formula & space group & case & theory & remark & result \\
\hline
AlFI adsorbed on Al-terminated Al3Ta(110) & - & - & rev-vdW-DF2 & - & net Bader charge of the adsorbate -0.44 e; change in work function due to adsorption of one adsorbate per 1.4 nm² 0.23 eV; highest-frequency harmonic mode of the adsorbate 509 1/cm \\
gas-phase dissociative ionization e⁻ + WOCl4(PMe3) → WOCl4 + PMe3⁺ + 2 e⁻ & - & - & B2GP-PLYP-D3(BJ)//ωB97X-D3(BJ) & not checked against measurements & reaction threshold energy from thermochemistry at 0 K 8.99 eV \\
3C-SiC & F-43m & interstitial B, charge +1, no free-carrier scattering, 1e20 defects/cm³ & PBEsol (partly with r2SCAN force constants) + T-matrix and Boltzmann transport & the same calculation in r2SCAN missed its lab check on dopants that give free carriers; the defect's scattering is probably a little low; may not be converged in the phonon mesh; from a small supercell, whose images affect the defect strongly & lattice thermal conductivity at 300 K with a boundary scattering length of 20 nm 29.2 W/mK; lattice thermal conductivity at 300 K with a boundary scattering length of 100 nm 67.8 W/mK; lattice thermal conductivity at 300 K with a boundary scattering length of 1000 nm 143 W/mK \\
hydroxylated (0001) surface of α-Al₂O₃ with a bridging OH density of 15.3 nm⁻² & - & reaction O-H* + O-ZrCl3* → (O)2ZrCl2* + HCl (later ligand exchange; following O-H* + ZrCl4 → O-ZrCl3* + HCl; the grafted Zr is bonded to one O and two OH of the surface), 1.37 nm² cell & transition-state theory on r2SCAN+rVV10 & this method missed its lab check on barriers; other bonds change too; the products lie above the transition state & log10 of k in 1/s for the activated step at a temperature of 100 °C -7.1; log10 of k in 1/s for the activated step at a temperature of 200 °C -2.8; log10 of k in 1/s for the activated step at a temperature of 300 °C 0.0; log10 of k in 1/s for the activated step at a temperature of 400 °C 2.0 \\
H-terminated Si(100)-(2×1) (one H per dimer atom) & - & S atom (in O2S; bonded to 2 O, and to Si of the surface) of reacted SO2 (inserted into a surface Si-Si bond), coverage 0.85 per nm² & r2SCAN ΔSCF on r2SCAN+rVV10 geometries & not checked against measurements; other products may be lower & initial-state contribution to the sulfur 2p3/2 chemical shift from sulfur with 2 bonded oxygen neighbours in SO₂ vapour -1.39 eV \\
β-trisilicon tetranitride & - & Si-site Ge (GeSi), neutral, 1e20 defects/cm³, averaged over directions & HSE06 (partly with r2SCAN force constants) + T-matrix and Boltzmann transport & the same calculation in r2SCAN missed its lab check; this method makes the pure crystal's conductivity far too high & lattice thermal conductivity κ_L at 200 K 158 W/mK; lattice thermal conductivity κ_L at 400 K 82.7 W/mK; lattice thermal conductivity κ_L at 600 K 57.2 W/mK \\
the aqueous equilibrium [Sn(H2O)5]²⁺ + C3H4N2 ⇌ [Sn(C3H4N2)(H2O)3]²⁺ + 2 H2O & - & ligand, in any protonation state: pyrazole & PBE0-D3(BJ)/SMD//B3LYP-D4 with no outer waters & the same calculation in ωB97M-V/SMD missed its lab check; the method's mean absolute error on like measurements is 8.8 log units & log₁₀ K_bind (25 °C) 2.5 \\
hydroxylated rutile SnO2(110), with 4.7 terminal OH and 4.7 bridging OH per nm², after adsorbing 4.7 HF per nm² & - & 1.29 nm² cell & HSE06//r2SCAN+rVV10 & sensitive to the slab's thickness & vacuum level offset between the modified and unmodified surfaces (modified minus unmodified), referenced to the bulk-like region of the slab -0.10 eV \\